Simulation summary

* amorphous In-Ga-Zn oxide (In:Ga:Zn = 3:2:1), O atom (neighbours Ga at 1.80 Å (which has 4 O), Ga at 1.88 Å (5 O), Ga at 1.96 Å (6 O)), defect-free, quenched sample 2, 1 eV broadening, energy scale calibrated to ZnO's measured peak: r²SCAN with a full core hole (remark: not checked against measurements; a learned potential made the glass) O K-edge XANES peak height (absolute cross section, peak 1 of 3) 1.14 Mb, X-ray absorption cross-section σ at the 2nd of 3 O K-edge peaks 1.08 Mb, O K-edge absorption cross section at the 3rd of 3 peaks 0.59 Mb
* amorphous oxide with a metal composition of In:Ga:Zn = 2:3:1, O atom (neighbours Ga at 1.83 Å (which has 4 O), Zn at 1.93 Å (4 O), Zn at 2.02 Å (4 O), Zn at 2.19 Å (5 O)), defect-free, quenched sample 2, 1 eV broadening, energy scale calibrated to ZnO's measured peak: r²SCAN with half a core hole (remark: not checked against measurements; a learned potential made the glass) O K-edge XANES peak height (absolute cross section, peak 1 of 3) 1.35 Mb, X-ray absorption cross-section σ at the 2nd of 3 O K-edge peaks 1.41 Mb, O K-edge absorption cross section at the 3rd of 3 peaks 0.48 Mb